Compound	Space group	System	Functional	Remark	Result
tetragonal ordered Ge0.5Si0.5MoSb	P-4m2	-	optB86b-vdW	-	density of states within about 0.2 eV of the Fermi level 0.795 states/eV per atom
rhombohedral BaGeN	R-3m	-	vdW-DF2	-	density of states within about 0.2 eV of the Fermi level 1.214 states/eV per atom
TaPd2	Immm	-	hybrid DFT (HSE06)	-	density of states within about 0.2 eV of the Fermi level 0.466 states/eV per atom; mean Fermi velocity 6.279 10⁵ m/s
tetragonal La3Zn2Ga	P4/mmm	-1.5% (100) biaxial strain	AM05	-	density of states within about 0.2 eV of the Fermi level 1.097 states/eV per atom
rhombohedral Hf2CSe	R3m	-	DFT (r2SCAN)	-	density of states within about 0.2 eV of the Fermi level 0.121 states/eV per atom; Drude plasma energy (mean over directions) 2.110 eV; Drude plasma energy (in the basal plane) 2.267 eV; Drude plasma energy (along c) 1.755 eV; resistivity times mean free path, ρλ (mean over directions) 50.37 10⁻¹⁶ Ω m²; resistivity times mean free path, ρλ (in the basal plane) 45.01 10⁻¹⁶ Ω m²
HfIrCu	Cmcm	-	DFT (LDA)	-	density of states within about 0.2 eV of the Fermi level 0.532 states/eV per atom
Al4N3Sb	Pmm2	on the lattice of Al4N3As	DFT (LDA)	-	density of states within about 0.2 eV of the Fermi level 0.118 states/eV per atom
trigonal TaPt2SSe5	P3m1	pressurized to 1 GPa	r²SCAN+D3(BJ)	-	density of states within about 0.2 eV of the Fermi level 0.257 states/eV per atom
Hf3ZrAl2	P-3m1	on the lattice of Hf3NbAl2	SCAN	-	density of states within about 0.2 eV of the Fermi level 0.842 states/eV per atom
hexagonal CaAg3Si2	P6/mmm	keeping the CaAg3Ga2 lattice	hybrid DFT (HSE06)	-	density of states within about 0.2 eV of the Fermi level 0.358 states/eV per atom
tetragonal Pd5AgSi	P4/mmm	-	r²SCAN+SOC	-	density of states within about 0.2 eV of the Fermi level 0.369 states/eV per atom
cubic AgCu	Pm-3m	keeping the PdCu lattice	rSCAN	-	density of states within about 0.2 eV of the Fermi level 0.260 states/eV per atom; mean Fermi velocity 13.62 10⁵ m/s
Ag3BiTe4	C2/m	-	LAK	-	density of states within about 0.2 eV of the Fermi level 0.363 states/eV per atom
Ti3Mn2Fe	P4/mmm	+1.5% biaxial strain in the (001) plane	DFT (r2SCAN)	doubtful	density of states within about 0.2 eV of the Fermi level 0.832 states/eV per atom; spin polarisation near the Fermi level -48.91 %; largest spin moment on one atom 2.245 μB; energy relative to the unstrained cell 4.114 meV/atom; mean in-plane stress, positive in tension 2.697 GPa
Sr2AlO4	I4/mmm	-	DFT (r2SCAN)	doubtful: the average over energy may be far from the value at the Fermi level itself, and can even change the other way	density of states within about 0.2 eV of the Fermi level 1.024 states/eV per atom
rutile molybdenum(IV) oxide	-	+1.2% [110]/[001] shear strain	optB88-vdW	-	density of states within about 0.2 eV of the Fermi level 0.434 states/eV per atom; spin polarisation near the Fermi level 36.97 %; largest spin moment on one atom 1.796 μB
tetragonal Mn2CoZn	P4mm	-1.5% (100) biaxial strain	rev-vdW-DF2	-	density of states within about 0.2 eV of the Fermi level 1.006 states/eV per atom; mean Fermi velocity 1.654 10⁵ m/s; spin polarisation near the Fermi level 18.39 %; largest spin moment on one atom 3.195 μB
tetragonal LaZr2Ga2	I4/mmm	-	rVV10	-	density of states within about 0.2 eV of the Fermi level 1.240 states/eV per atom
tetragonal Sc3FeRh2	P4/mmm	-	vdW-DF2	-	density of states within about 0.2 eV of the Fermi level 0.591 states/eV per atom; largest spin moment on one atom 0.000 μB
tetragonal Sc2RuNi	P4/mmm	-	DFT (r2SCAN)	-	density of states within about 0.2 eV of the Fermi level 0.367 states/eV per atom; mean Fermi velocity 4.651 10⁵ m/s; shear modulus (Hill average) 64.89 GPa; Young's modulus (Hill average) 167.6 GPa; elastic constant C11 250.5 GPa; elastic constant C12 78.14 GPa
tetragonal TiPtZn	P4mm	-	DFT (LDA)	-	density of states within about 0.2 eV of the Fermi level 0.830 states/eV per atom
hexagonal lanthanum mononitride (LaN)	P63/mmc	keeping the YN lattice	TASK	-	density of states within about 0.2 eV of the Fermi level 0.104 states/eV per atom
1T-niobium(IV) telluride	-	-	DFT (LDA)	-	density of states within about 0.2 eV of the Fermi level 0.655 states/eV per atom; mean Fermi velocity 4.525 10⁵ m/s
orthorhombic HfGe	Cmcm	-	MS2	-	density of states within about 0.2 eV of the Fermi level 0.294 states/eV per atom; energy relative to the Fm-3m structure -96.40 meV/atom